Computed values

With DFT (r2SCAN), we obtain for glassy W–B (70 at.% W and 30 at.% B) (remark: a learned potential made the glass; this method failed its lab check) a thermal conductivity κ at 600 K of 9.99 W m⁻¹ K⁻¹.